Simulation summary

Crystal  Space group  Functional  Remark  Result
Ti6SnSb2  P-62m  PBEsol  -  Voigt–Reuss–Hill shear modulus 39.10 GPa; VRH Young's modulus 106.0 GPa; single-crystal elastic constant C11 179.5 GPa; single-crystal elastic constant C12 117.9 GPa; single-crystal elastic constant C13 93.94 GPa; single-crystal elastic constant C33 145.0 GPa
YTlGeI6  #149  LDA  -  Voigt–Reuss–Hill shear modulus 6.45 GPa; VRH Young's modulus 17.55 GPa; single-crystal elastic constant C11 34.97 GPa; single-crystal elastic constant C12 20.49 GPa; single-crystal elastic constant C13 15.01 GPa
HfZr2Ti3N6  #12  PET-OMat-S (machine-learned potential)  -  Voigt–Reuss–Hill shear modulus 139.8 GPa; VRH Young's modulus 353.3 GPa; highest Γ-point phonon frequency of the simulation cell 541.2 cm-1; mixing energy relative to HfTiN2 and ZrTiN2 in the R-3m structure -0.075 meV atom⁻¹; Voigt-Reuss-Hill Poisson ratio ν_VRH 0.263; longitudinal wave velocity of the polycrystalline aggregate 7.612 km s⁻¹
InAl4P4Sb  R3m  PBEsol  -  Voigt–Reuss–Hill shear modulus 38.11 GPa; VRH Young's modulus 97.48 GPa; single-crystal elastic constant C11 131.2 GPa; single-crystal elastic constant C12 47.37 GPa; single-crystal elastic constant C13 40.26 GPa
Cd3MgS2Te2  #160  PBEsol  -  Voigt–Reuss–Hill shear modulus 14.58 GPa; VRH Young's modulus 39.67 GPa; single-crystal elastic constant C11 70.47 GPa; single-crystal elastic constant C12 36.00 GPa; single-crystal elastic constant C13 33.23 GPa; single-crystal elastic constant C33 79.18 GPa
Hf3NbGa2N2  #156  SevenNet-0 (machine-learned potential)  -  Voigt–Reuss–Hill shear modulus 48.38 GPa; VRH Young's modulus 131.6 GPa; single-crystal elastic constant C11 224.8 GPa; single-crystal elastic constant C12 115.9 GPa; single-crystal elastic constant C13 130.9 GPa; single-crystal elastic constant C33 202.2 GPa
Cs2RbIrO6  #225  MACE-MPA-0+D3(BJ) (machine-learned potential)  -  Voigt–Reuss–Hill shear modulus 9.06 GPa; VRH Young's modulus 24.76 GPa; single-crystal elastic constant C11 61.79 GPa; single-crystal elastic constant C12 15.66 GPa; single-crystal elastic constant C44 4.26 GPa; Voigt-Reuss-Hill Poisson ratio ν_VRH 0.367
L12 TiZn3  #221  PET-OMAD-S (machine-learned potential)  -  Voigt–Reuss–Hill shear modulus 49.04 GPa; VRH Young's modulus 125.0 GPa; single-crystal elastic constant C11 126.3 GPa; single-crystal elastic constant C12 75.52 GPa; single-crystal elastic constant C44 76.03 GPa; Voigt-Reuss-Hill Poisson ratio ν_VRH 0.275
EuMn2Bi2  P-3m1  PET-OMat-S (machine-learned potential)  not the ground state  Voigt–Reuss–Hill shear modulus 7.78 GPa; VRH Young's modulus 21.32 GPa; single-crystal elastic constant C11 44.14 GPa; single-crystal elastic constant C12 17.42 GPa; single-crystal elastic constant C13 18.09 GPa; single-crystal elastic constant C33 51.25 GPa
CsKPtH2  R3m  PBEsol  -  Voigt–Reuss–Hill shear modulus 5.00 GPa; VRH Young's modulus 13.53 GPa; single-crystal elastic constant C11 23.06 GPa; single-crystal elastic constant C12 14.13 GPa; single-crystal elastic constant C13 9.35 GPa
B2 TiRu  -  PET-OMAD-S (machine-learned potential)  -  Voigt–Reuss–Hill shear modulus 103.1 GPa; VRH Young's modulus 265.0 GPa; single-crystal elastic constant C11 396.4 GPa; single-crystal elastic constant C12 110.9 GPa; single-crystal elastic constant C44 82.69 GPa; highest Γ-point phonon frequency of the simulation cell 282.3 cm-1
BaBiSbO6  #149  PBEsol  -  Voigt–Reuss–Hill shear modulus 35.24 GPa; VRH Young's modulus 92.69 GPa; highest Γ-point phonon frequency of the simulation cell 621.7 cm-1; mixing energy relative to BaSb2O6 and BaBi2O6 in the P-31m structure 3.066 meV atom⁻¹; Voigt-Reuss-Hill Poisson ratio ν_VRH 0.315; longitudinal wave velocity of the polycrystalline aggregate 4.556 km s⁻¹